First-principles data

DD-r2SCANH with spin-orbit coupling gives Cs₄HfSiP₄ (C2, no. 5) a theoretical band-gap energy of 2.4 eV.

DFT (r2SCAN) predicts that B-tantalum pentoxide has a magnetic moment per atom of 0.0 Bohr magnetons per atom.

DFT (r2SCAN) gives Na₂PtH₄ (I4/mmm, no. 139) a heat of formation of -0.4 eV/atom.

DFT (r2SCAN) predicts that BaIrAs (P2₁3, no. 198) has a volume of 25 Å³/atom.

r2SCAN+rVV10 predicts that Rb2AuAs (Cmcm) has a volume of 32 Å³/atom.

DFT (r2SCAN) gives MgNiZnAl (F4̄3m, no. 216) a heat of formation of -0.2 eV/atom.

DFT (r2SCAN) gives Li2Pd2O3 (Immm) a volume of 11 Å³/atom.

r2SCAN+U gives Ba₂NiPtO₆ (P3̄m1, no. 164) a theoretical band-gap energy of 1.3 eV.